Simulation summary

free-standing rock-salt (Fm-3m) MgO(100) slab with 8 cation layers, double-sided adsorption, 2 HF per side per (2×2) cell of 35 Å² | r²SCAN+rVV10 (remark: not checked against measurements) | average bond length d of surface F atoms with 1 cation neighbor 1.89 angstrom | mean Bader charge on surface fluorine atoms coordinated to 1 cation -0.85 e | average bond length d_avg of surface F coordinated to 5 metal atoms 2.16 angstrom | Bader partial charge averaged over surface fluorine atoms bridging 5 cations -0.92 e | average bond length d_avg of surface O coordinated to 5 metal atoms 2.07 angstrom | Bader partial charge averaged over surface oxygen atoms bridging 5 cations -1.65 e